First-principles data

[DFT (r2SCAN)] SnHfO₄(010) surface (space group Pnc2), film thickness 4.9 Å: electron affinity = 5.15 eV
[revTPSS] sulvanite-type copper tantalum sulfide (space group P4̄3m), As replacing S, on 1 of 16 sublattice sites (remark: doubtful: it includes the strain energy of another functional's geometry): substitution energy = 1.96 eV
[SevenNet-l3i5+D3(BJ) (machine-learned potential)] In₅CuS₄Se₄ (space group Cmm2), neutral interstitial O atom, 28-atom cell, chemical potentials of the pure elements: formation energy = -0.20 eV
[DFT-PBEsol] cobalt(II) antimonate(100) surface (space group P4₂/mnm), film thickness 9.3 Å: mean distance to the nearest neighbour = 1.969 Å, distance between the film's outermost nuclei = 9.014 Å, shortest distance between two atoms = 1.926 Å
[DFT-PBEsol] VHfO₄(010) surface (space group Cmmm), film thickness 6.6 Å: surface energy = 0.53 J/m2
[HSE06@PBE] hafnium dioxide(001) surface (space group Pbca), film thickness 10.1 Å: electron affinity = 3.33 eV [experiment: HfO2 (phase not stated): electron affinity 2.5 eV]
[DFT-PBEsol] cadmium metastannate (space group R32): lattice constant a = 5.581 Å, lattice constant c = 14.42 Å
[DFT-PBEsol] Cd2HgF6 (space group Immm), (100) surface, 7.7 Å film: mean distance to the nearest neighbour = 2.295 Å, distance between the film's outermost nuclei = 5.899 Å, shortest distance between two atoms = 2.242 Å
[DFT-PBE] Sb₄As₂PNF₂ (space group Cm): density = 5.051 g/cm³, mean distance to the nearest neighbour = 2.210 Å, lattice constant a = 11.33 Å, lattice constant b = 3.835 Å, lattice constant c = 11.97 Å, β of the conventional cell = 114.4 °
[DFT (LDA)] B2 cobalt monoaluminide(110) surface, film thickness 6.0 Å (remark: doubtful: it includes the strain energy of another functional's geometry): surface energy = 2.57 J/m2
[DFT-PBEsol] α-Ti (space group P63/mmc), (0001) surface, 11.5 Å film: mean distance to the nearest neighbour = 2.745 Å, distance between the film's outermost nuclei = 8.958 Å, shortest distance between two atoms = 2.710 Å
[HSE06@PBE] Zr₂Hf₂Se₃S₅, ultrathin sheet: calculated band gap = 1.56 eV